OFR2 run on MnRu₄Ga₃ (space group I4/mmm, tetragonal) finished: formation enthalpy = -0.28 eV atom⁻¹
r2SCAN run on trigonal Ti₂C (space group R3̄m, rhombohedral) finished: formation enthalpy = -0.73 eV atom⁻¹
HSE06 run on InTaO₃ (space group C2/m, monoclinic) finished: calculated bandgap energy = 2.42 eV
rev-vdW-DF2 run on ordered Sb₂Te₁.₅Se₁.₅ (space group Cm, monoclinic) finished: formation enthalpy = -0.20 eV atom⁻¹